With DFT (PBEsol), we obtain for planar-constrained hexagonal h-AlN with 16.7% of the cations replaced by Zn and 16.7% by Hf (epitaxially strained to the (0001) plane of the wurtzite phase at -3% biaxial strain, single Al$_{32}$Zn$_{8}$Hf$_{8}$N$_{48}$ SQS) (remark: not checked against measurements) an energy relative to the wz film of 488.4 meV per formula unit.
Calculations on the reaction O-SbBr2* + H2O → O-SbBr(OH)* + HBr (co-reactant's ligand exchange; following O-H* + SbBr3 → O-SbBr2* + HBr; the grafted Sb is bonded to one O of the surface) on α-cristobalite SiO$_{2}$(101) with 4.9 single Si-OH groups per nm² (periodic surface cell, 1.63 nm²) with r²SCAN+rVV10 yield a ν$_{i}$(TS), lower bound of 25 1/cm.
With PBEsol on r²SCAN+rVV10 geometries, we obtain for the short-circuited TiN(111)/Pca2_1-Hf$_{0.5}$Zr$_{0.5}$O$_{2}$(001)/TiN(111) heterostructure with each electrode terminated by its Ti plane (8 cation planes thick, ordered alloy, rock-salt TiN strained to fit the film, abrupt single-domain model, polarization counted from cubic fluorite, with Pt in place of the metal of the electrode's first plane at its top interface) (remark: not checked against measurements; an electrode reconstructed; such voltages were far off in lab checks, mostly with the wrong sign) a built-in bias V$_{bi}$ (TE minus BE electron barrier, D = 0) of 1.79 V.
Calculations on an O atom (bonded to 2 Ga and 1 Zn at 1.80 to 1.99 Å) (the higher in coupling of 2 such) in amorphous gallium zinc oxide with an atomic Ga:Zn ratio of 2:1 (undefected host, quenched structure no. 3) with LAK on r²SCAN geometries (remark: such values missed their lab check; a learned potential made the glass) yield a ¹⁷O C_Q of 5.33 MHz.
With PBEsol ΔSCF on r²SCAN+rVV10 geometries, we obtain for a C atom (bonded to H and 2 C, and to Si of the surface) of intact adsorbed acetylacetone (enol) on clean 4H-SiC(11-20) surface (adsorbed at an areal density of 0.93/nm²) (remark: not checked against measurements; at best metastable, as a reacted form is lower) a C 1s XPS chemical shift vs. C bonded to H and 2 C in the free acetylacetone (Hacac) molecule of -1.03 eV.
Calculations on one triplet O2 molecule in amorphous-phase HfO$_{2}$ (at one cell's bottleneck, in a ring of 4 Hf and 4 O atoms, centred 1.73 Å from the nearest atom of the undisturbed glass, closest contact O to O 2.17 Å) with transition-state theory on r²SCAN+rVV10 (remark: not checked against measurements; a learned potential made the glass; bonds of the glass change; the search can miss sites where the gas takes an electron or reacts; for the intact gas, which may also react with the glass; the gas is partly an ion, which semilocal DFT favours; some of the gas's spin passes to the glass; a lower path may be missing; the top is approximate, as no saddle converged; uncertain by an order of magnitude or more; a real film may be far more permeable) yield a base-10 logarithm of the gas permeability of that cell in mol/(m·s·Pa) at 25 °C in the dilute limit of -70.8, a base-10 logarithm of the gas permeability of that cell in mol/(m·s·Pa) at 200 °C in the dilute limit of -50.6 and a base-10 logarithm of the gas permeability of that cell in mol/(m·s·Pa) at 400 °C in the dilute limit of -40.3.
Calculations on Al(N(CH3)3) adsorbed on Rh(111) precovered with 9.9 AlCl per nm² (1.01 nm² cell) with optB88-vdW//rev-vdW-DF2 (remark: the same calculation in rev-vdW-DF2 missed its lab check on clean surfaces; the surface itself rearranges; the layer rearranges into a higher form than its reference, and a lower one may exist; an adsorbed state may be short-lived) yield a formation energy relative to Al(s), CH$_{4}$(g), NH$_{3}$(g) and H$_{2}$(g) of 1.74 eV and a change in E$_{ads}$ with respect to the pristine surface (positive = less strongly bound) of 1.98 eV.
Calculations on an O atom (bonded to 3 In and 1 Zn; 3.47 Å from the defect) at an O vacancy (charge 0; the missing O was bonded to 3 In and 1 Zn; nearest metals Zn at 1.6 Å, In at 2.0 Å, In at 2.0 Å, In at 2.9 Å and In at 3.1 Å) in amorphous indium zinc oxide with an atomic In:Zn ratio of 1:1 with r2SCAN meta-GGA (remark: not checked against measurements; a learned potential made the glass; with the core hole its sign may differ) yield an initial-state O 1s core-level binding energy shift relative to the O average in the defect-free film of 0.27 eV and an initial-state chemical shift of the O 1s XPS binding energy from the same atom's defect-free value of -0.06 eV.